Simulation summary

bond scission of adsorbed Ir(CH2CHCH2) that gives Ir(CH2CHCH)* and H* on iridium (100) by optB88-vdW//rev-vdW-DF2 (remark: the same calculation in rev-vdW-DF2 missed its lab check) -> activation energy from the adsorbed reactant 0.39 eV
reaction Rh(MeCp)(chd)* → Rh(cyclo[CH2CHCHCHCHCH])(MeCp)* + H* on Rh(211) precovered with 7.9 O per nm², 1.78 nm² cell, chd: 1,3-cyclohexadiene by RPBE//rev-vdW-DF2 (remark: the layer rearranges into a higher form than its reference, and a lower one may exist; an adsorbate's ring lies on the surface, and has nearly left its metal; the surface itself rearranges; the reactant is unbound in this method, so this means little) -> activation energy from the adsorbed reactant 1.85 eV
reaction SiHC(CH3)(NCH3)2* → Me-amd* + SiH* on Ni/Si-terminated NiSi(010) (axes b < a < c), Me-amd: N,N'-dimethylacetamidinate by RPBE//rev-vdW-DF2 -> activation energy from the adsorbed reactant 0.32 eV
step AlH(CH3)2* → Al(CH3)2* + H* on Cp-precovered NiAl(110) (Al/Ni termination, 2.4 Cp nm⁻²), lateral cell area: 1.64 nm² by optB88-vdW//rev-vdW-DF2 (remark: the same calculation in rev-vdW-DF2 missed its lab check on clean surfaces' barriers; the layer rearranges into a higher form than its reference, and a lower one may exist; the search may have missed a lower arrangement of the layer) -> activation energy from the adsorbed reactant 0.19 eV, Ea,rev (from separately adsorbed products) 0.19 eV
the reaction SiH2I2* → SiHI2* + H* on Ni-terminated δ-Ni2Si(100) (axes b < a < c) precovered with 5.7 Cl per nm², 1.05 nm² cell by r2SCAN+rVV10//rev-vdW-DF2 (remark: the same calculation in rev-vdW-DF2 missed its lab check on clean surfaces' barriers; an adsorbed state may be short-lived; it may split as it lands) -> activation energy from the adsorbed reactant 0.01 eV
transformation of surface-bound Hf(NH2)Br3 into surface-bound Hf(HBr)(NH)Br2 on the hafnium/nitrogen-terminated (100) face of HfN by optB88-vdW//rev-vdW-DF2 (remark: the same calculation in rev-vdW-DF2 missed its lab check) -> activation energy from the adsorbed reactant 3.07 eV
reaction Si2Cl6* → 2 SiCl3* on Co/Si-terminated CoSi(100) precovered with 1.3 iPr-amd per nm², 1.56 nm² cell, iPr-amd: N,N'-diisopropylacetamidinate by optB88-vdW//rev-vdW-DF2 (remark: the same calculation in rev-vdW-DF2 missed its lab check on clean surfaces' barriers; only an estimate, as no saddle converged) -> activation energy from the adsorbed reactant 0.62 eV, TS energy vs. gas-phase reactant -0.93 eV
Mo(N(CH3)2)4* → Mo(CH3NCH2)(N(CH3)2)3* + H* on Si-precovered Mo(321) (5.4 Si/nm²), lateral cell area: 1.67 nm² by optB88-vdW//rev-vdW-DF2 (remark: the same calculation in rev-vdW-DF2 missed its lab check on clean surfaces' barriers) -> activation energy from the adsorbed reactant 0.65 eV, TS energy vs. gas-phase reactant -0.77 eV